r²SCAN predicts that a Ga atom (bonded to 4 O; 3.00 Å from the defect) at interstitial H (charge +1; as a hydroxyl; nearest metals In at 2.6 Å, In at 2.7 Å, In at 2.8 Å, Ga at 2.8 Å and Zn at 2.9 Å) in a-InGaZnO4 (cooling rate 270 K/ps) (remark: not checked against measurements; a learned potential made the glass; includes a lasting rearrangement of the glass; without the cell's charged background, about 0.2 eV higher per unit of positive charge; with the core hole its sign may differ) has an initial-state Ga 1s binding-energy shift (relative to its element's mean in the defect-free film) of -0.07 eV and an initial-state Ga 1s binding-energy shift (relative to the same atom without the defect) of -0.03 eV.